First-principles data

At the HSE06 level, the F_{i}-La_{Hf} associate in monoclinic hafnium(IV) oxide (lowest formation energy configuration for each q) (remark: not checked against measurements) shows a relaxation volume (charge -2, Fermi level at the valence band top) of 16.7 Å³, a relaxation volume (charge -2, Fermi level at the conduction band bottom) of 16.5 Å³, a slope of the formation energy with tensile biaxial strain in the (001) plane (charge -2, Fermi level at the valence band top) of -274 meV/% and a slope of the formation energy with tensile strain under uniaxial stress along [100] (charge -2, Fermi level at the valence band top) of -125 meV/%. According to DD-r2SCAN, the v_{Si}-Ti_{Si} associate in 4H-carborundum (lowest formation energy configuration for each q) (remark: not checked against measurements) has a relaxation volume (charge -3, Fermi level at the valence band top) of 8.7 Å³, a relaxation volume (charge -3, Fermi level at the conduction band bottom) of 7.2 Å³, a slope of the formation energy with tensile biaxial strain in the (001) plane (charge -3, Fermi level at the valence band top) of -239 meV/%, a slope of the formation energy with tensile strain under uniaxial stress along [100] (charge -3, Fermi level at the valence band top, minimum over orientations) of -117 meV/% and a slope of the formation energy with tensile strain under uniaxial stress along [100] (charge -3, Fermi level at the valence band top, maximum over orientations) of -75 meV/%. According to DD-r2SCAN, a Hf_{Al} center in rhombohedral lanthanum aluminium oxide (space group No. 167) (lowest formation energy configuration for each q) (remark: rough, as the host's stress is far from linear; not checked against measurements) has a relaxation volume (charge +1, Fermi level at the valence band top) of 16.0 Å³, a relaxation volume (charge +1, Fermi level at the conduction band bottom) of 14.7 Å³, a slope of the formation energy with tensile biaxial strain in the (001) plane (charge +1, Fermi level at the valence band top) of -351 meV/% and a slope of the formation energy with tensile strain under uniaxial stress along [100] (charge +1, Fermi level at the valence band top) of -82 meV/%. At the HSE06 level, the Ta_{Hf}-Sr_{Hf} associate in ordered Hf0.5Zr0.5O2 (space group No. 7) (chemically ordered alloy, most stable configuration at every charge state) (remark: not checked against measurements) shows a relaxation volume (charge -1, Fermi level at the valence band top) of 10.6 Å³, a relaxation volume (charge -1, Fermi level at the conduction band bottom) of 8.9 Å³, a slope of the formation energy with tensile biaxial strain in the (001) plane (charge -1, Fermi level at the valence band top) of -184 meV/% and a slope of the formation energy with tensile strain under uniaxial stress along [100] (charge -1, Fermi level at the valence band top) of -35 meV/%. At the DD-r2SCAN level, the S_{Ge}-Bi_{Ge} associate in germanium (lowest formation energy configuration for each q) shows a relaxation volume (charge +1, Fermi level at the valence band top) of 15.9 Å³, a relaxation volume (charge +1, Fermi level at the conduction band bottom) of 23.7 Å³, a slope of the formation energy with tensile biaxial strain in the (001) plane (charge +1, Fermi level at the valence band top) of -96 meV/%, a slope of the formation energy with tensile strain under uniaxial stress along [110] (charge +1, Fermi level at the valence band top, minimum over orientations) of -84 meV/% and a slope of the formation energy with tensile strain under uniaxial stress along [110] (charge +1, Fermi level at the valence band top, maximum over orientations) of -10 meV/%. At the DD-r2SCAN level, the La_{Al}-Ca_{Al} associate in α-aluminum(III) oxide (lowest formation energy configuration for each q) (remark: not checked against measurements) shows a relaxation volume (charge -1, Fermi level at the valence band top) of 29.3 Å³, a relaxation volume (charge -1, Fermi level at the conduction band bottom) of 21.3 Å³, a slope of the formation energy with tensile biaxial strain in the (001) plane (charge -1, Fermi level at the valence band top) of -1149 meV/%, a slope of the formation energy with tensile strain under uniaxial stress along [100] (charge -1, Fermi level at the valence band top, minimum over orientations) of -432 meV/% and a slope of the formation energy with tensile strain under uniaxial stress along [100] (charge -1, Fermi level at the valence band top, maximum over orientations) of -391 meV/%. At the r2SCAN level, the Zn_{Si}-Zn_{Si} associate in elemental silicon (lowest formation energy configuration for each q) (remark: the spin is unsure) shows a relaxation volume (charge 0) of 4.7 Å³, a slope of the formation energy with tensile biaxial strain in the (001) plane (charge 0) of -36 meV/%, a slope of the formation energy with tensile strain under uniaxial stress along [110] (charge 0, minimum over orientations) of -48 meV/% and a slope of the formation energy with tensile strain under uniaxial stress along [110] (charge 0, maximum over orientations) of 15 meV/%. According to HSE06, the Zr_{La}-Si_{La} associate in hexagonal lanthanum sesquioxide (space group No. 164) (lowest formation energy configuration for each q) (remark: not checked against measurements) has a relaxation volume (charge +2, Fermi level at the valence band top) of -5.7 Å³, a relaxation volume (charge +2, Fermi level at the conduction band bottom) of -4.0 Å³, a slope of the formation energy with tensile biaxial strain in the (001) plane (charge +2, Fermi level at the valence band top) of 408 meV/%, a slope of the formation energy with tensile strain under uniaxial stress along [100] (charge +2, Fermi level at the valence band top, minimum over orientations) of 68 meV/% and a slope of the formation energy with tensile strain under uniaxial stress along [100] (charge +2, Fermi level at the valence band top, maximum over orientations) of 70 meV/%.